Computed values

FeAg2GeSe4 (Pmn2_1, No. 31) by DFT-r2SCAN -> mean on-site interatomic force constant (IFC) for Ag 48 N/m, mean on-site interatomic force constant (IFC) for Fe 112 N/m, mean on-site interatomic force constant (IFC) for Ge 184 N/m, mean on-site interatomic force constant (IFC) for Se 117 N/m
TaO2 (I4_1/a, No. 88) by DFT-r2SCAN -> mean on-site interatomic force constant (IFC) for Ta 433 N/m, mean on-site interatomic force constant (IFC) for O 217 N/m
Ti3O3N2 (Cmcm, No. 63) by DFT-r2SCAN -> mean on-site interatomic force constant (IFC) for Ti 302 N/m, mean on-site interatomic force constant (IFC) for O 206 N/m, mean on-site interatomic force constant (IFC) for N 278 N/m
CuMgP (Pnma, No. 62) by DFT-r2SCAN -> mean on-site interatomic force constant (IFC) for Mg 78 N/m, mean on-site interatomic force constant (IFC) for Cu 61 N/m, mean on-site interatomic force constant (IFC) for P 139 N/m